Computed values

Formula	System	Theory	Remark	Calculated VBM–CBM gap [eV]
rutile TiO2 with 1 In for Ti and 1 V for Ti in 8 formula units	lowest arrangement found, stress-free, space group P1	HSE06 on r2SCAN+rVV10 geometries	not checked against measurements	3.15